Computed values

| formula | space group | case | theory | remark | E_vac − E_VBM [eV] | measured |
|---|---|---|---|---|---|---|
| (110)-oriented Cu2Al2SeS3 surface | C2, no. 5 | terminated by S over Al, from the bulk band edges | HSE06 | - | 6.18 | - |
| (101)-oriented Cu2CdSiSe2S2 surface | C2, no. 5 | terminated by Cu2CdSiSe2S2 over Cu2CdSiSe2S2, from the bulk band edges | r2SCAN | - | 5.38 | - |
| (001)-oriented BiSbTe3 surface | P2/m, no. 10 | terminated by 2 Te over BiSb, from the bulk band edges | HSE06 | - | 5.00 | - |
| (0001)-oriented LaMnSbO6 surface | P312, no. 149 | terminated by half a layer of La over 3 O, from the bulk band edges | r2SCAN+U | - | 4.78 | - |
| TlDyTe2 | R-3m | (01-12) surface, ending in Te over TlDy, from the bulk band edges | HSE06 | 4f levels left out | 4.90 | - |
| CaFeF5 | P21/c | (10-4) surface, ending in half a plane of F over half a plane of CaFeF, half a plane of F and 2 F, from the bulk band edges | r2SCAN+U | - | 8.11 | - |
| (10-1)-oriented CsTi2Cl7 surface | P2_1/m, no. 11 | terminated by Cl over 2 Cl, from the bulk band edges | r2SCAN+U+rVV10 | - | 6.26 | - |
| (110)-oriented LaSi2P6 surface | Cmc2_1, no. 36 | terminated by P over 2 P, from the bulk band edges | HSE06 | - | 5.25 | - |
| wurtzite GaN | P63mc | (21-30) surface, ending in GaN over GaN, from the bulk band edges | HSE06 | - | 6.45 | GaN (P63mc): ionisation energy = 7.5 eV (p-type; sum of electron affinity and band gap) |
| (100)-oriented Sr2CaMoO6 surface | Pmmn, no. 59 | terminated by 2 O over Sr2CaMoO2, from the bulk band edges | r2SCAN | - | 6.11 | - |
| (100)-oriented GdPtSb surface | F-43m, no. 216 | terminated by GdSb over Pt, from the bulk band edges | r2SCAN | - | 3.40 | - |
| PdH2S4O14 | P21/c | (101) surface, ending in O (out of SO3) over H, SO (out of SO3), half a plane of O, half a plane of O, O, half a plane of O, 2 O (out of SO3), S, H, Pd, S, SO2 (out of SO3) and 2 O, from the bulk band edges | r2SCAN+rVV10 | - | 7.49 | - |